DFT results

When In4Ga2Sb5As in P3m1 is calculated with PET-OMat-S (machine-learned potential), the elastic constant C44 is 17.74 GPa, the Poisson's ratio (Hill average) is 0.283, the Vickers hardness (empirical estimate) is 3.039 GPa, the longitudinal speed of sound in a polycrystal is 3.530 km/s, the transverse speed of sound in a polycrystal is 1.941 km/s and the elastic Debye temperature is 200.4 K.

When HfSH₂ in R3m, No. 160 (cell parameters taken from HfSeH₂) is calculated with HISS, the computed band gap is 1.6 eV.

When ZrPd2Zn in P63/mmc is calculated with r2SCAN+rVV10, the formation energy is -0.7 eV/atom.

When MgZn5O6 in P-3m1 (at 12 GPa) is calculated with PET-OMat-S (machine-learned potential), the volume is 10 Å³/atom.

We ran GFN1-xTB (tight binding) on ordered Sn₀.₁₂₅Si₀.₈₇₅ in Cm, No. 8 (biaxially strained by +0.8% in the (001) plane) and found that its volume is 23 Å³/atom.

We ran rVV10 on TiPt₂Se₄Te₂ in P3̄m1, No. 164 (ε_[112̄0] = -1%, uniaxial) and found that its lowest optical phonon at the zone centre (negative if imaginary) is 25.22 cm⁻¹.

We ran LAK on NbTiSi₂ in Pmn2₁, No. 31 (remark: doubtful: it includes the strain energy of another functional's geometry) and found that its formation energy is -0.6 eV/atom.

When CaZnW₂O₈ in I4̄, No. 82 is calculated with HSE06 (remark: doubtful), the hole mass (harmonic mean over directions) is 1.966 m_e.